Simulation summary

CaInGe (P6₃/mmc) by LDA -> mean density of states in a window of roughly ±0.4 eV centred on EF 0.209 states/eV per atom
YB4 (P4/mbm), Lu substituting for Y, 1 in 8 by PBEsol -> mean density of states in a window of roughly ±0.4 eV centred on EF 0.115 states/eV per atom
TaNb₄Ti₂C₇ (R3̄m), substitutional nitrogen impurity at the carbon site (N_{C}) (next to 6 Ti), doped with 4.76% nitrogen by HSE06 -> mean density of states in a window of roughly ±0.4 eV centred on EF 0.259 states/eV per atom
Y₃Sc₅N₈ (Cm) by PBEsol -> mean density of states in a window of roughly ±0.4 eV centred on EF 0.044 states/eV per atom
HfV₆P₄ (P6̄m2), neutral vanadium vacancy (Vac_{V}) (11-fold site), 33-atom supercell by MS0 (remark: doubtful: the average over energy may be far from the value at the Fermi level itself, and can even change the other way) -> mean density of states in a window of roughly ±0.4 eV centred on EF 0.759 states/eV per atom
Sr₂Zn₄GaSn₃ (P4̄m2), substitutional antimony impurity at the tin site (Sb_{Sn}) (4-fold site), 1 out of 12 by HSE06 -> mean density of states in a window of roughly ±0.4 eV centred on EF 0.195 states/eV per atom
Fe₄Co₂PtNi₉ (Pmmm), substitutional gallium impurity at the nickel site (Ga_{Ni}) (site 2 of 5), doped with 5.56% gallium by PBEsol -> mean density of states in a window of roughly ±0.4 eV centred on EF 0.862 states/eV per atom, near-EF spin polarization -52.70 %, net spin magnetic moment per cell 39.81 μB, maximum atom-resolved spin moment 2.896 μB
Sc₈TiC₆ (P1), near configuration by PBEsol -> mean density of states in a window of roughly ±0.4 eV centred on EF 0.673 states/eV per atom
ZrIr₂Pd (P4/mmm), substitutional tungsten impurity at the zirconium site (W_{Zr}), 1 out of 8 by TM -> mean density of states in a window of roughly ±0.4 eV centred on EF 0.661 states/eV per atom
Ca₈PN₄ (F4̄3m), substitutional carbon impurity at the nitrogen site (C_{N}), doped with 6.25% carbon by HSE06 (remark: doubtful: the average over energy may be far from the value at the Fermi level itself, and can even change the other way) -> mean density of states in a window of roughly ±0.4 eV centred on EF 0.201 states/eV per atom
InB4Sb5 (Cm), neutral B vacancy (site 2 of 2), 30-atom cell by PBEsol -> mean density of states in a window of roughly ±0.4 eV centred on EF 0.204 states/eV per atom
EuRu₂P₂ (I4/mmm) by PBEsol -> mean density of states in a window of roughly ±0.4 eV centred on EF 1.233 states/eV per atom, near-EF spin polarization 72.10 %, maximum atom-resolved spin moment 6.675 μB
Hf₃PdNi₂Al₃ (P6̄2m) by HSE06 -> mean density of states in a window of roughly ±0.4 eV centred on EF 0.297 states/eV per atom
Cu₃Sn (P6₃/mmc), substitutional tungsten impurity at the tin site (W_{Sn}), doped with 16.7% tungsten by r2SCAN -> mean density of states in a window of roughly ±0.4 eV centred on EF 0.342 states/eV per atom
1T-NbS₂ (P3̄m1) by r²SCAN+D3(BJ) -> mean density of states in a window of roughly ±0.4 eV centred on EF 0.515 states/eV per atom
YPd₈Ga₄ (C2/m) by HISS -> mean density of states in a window of roughly ±0.4 eV centred on EF 0.309 states/eV per atom
Y₅HfP₆ (C2/m) by MS-B86bl -> mean density of states in a window of roughly ±0.4 eV centred on EF 0.174 states/eV per atom
AgSnSiSe₄ (C2) by TM -> mean density of states in a window of roughly ±0.4 eV centred on EF 0.354 states/eV per atom
InGaNAs (Cm), neutral oxygen interstitial defect (Oᵢ), 32-atom supercell by r²SCAN+D4 -> mean density of states in a window of roughly ±0.4 eV centred on EF 0.096 states/eV per atom
TaIrSi (Pnma), substitutional titanium impurity at the tantalum site (Ti_{Ta}), 1 out of 8 by HSE06 -> mean density of states in a window of roughly ±0.4 eV centred on EF 0.239 states/eV per atom
Heusler TiCo2Al (Fm-3m), Ir substituting for Co, 1 in 16 by r2SCAN -> mean density of states in a window of roughly ±0.4 eV centred on EF 0.331 states/eV per atom, near-EF spin polarization 88.95 %, net spin magnetic moment per cell 7.999 μB, maximum atom-resolved spin moment 0.910 μB
Hf₃AlCN (P3̄m1), substitutional boron impurity at the carbon site (B_{C}), 1 out of 8 by r2SCAN (remark: doubtful: the average over energy may be far from the value at the Fermi level itself, and can even change the other way) -> mean density of states in a window of roughly ±0.4 eV centred on EF 0.335 states/eV per atom
pyrochlore Mn₂Sb₂O₇, neutral oxygen vacancy (V_{O}) (4-fold site), 44-atom supercell by r2SCAN (remark: not the ground state) -> mean density of states in a window of roughly ±0.4 eV centred on EF 0.068 states/eV per atom, near-EF spin polarization -12.82 %, net spin magnetic moment per cell 40.11 μB, maximum atom-resolved spin moment 4.598 μB
ZrNbSb (Pnma) by LDA -> mean density of states in a window of roughly ±0.4 eV centred on EF 0.518 states/eV per atom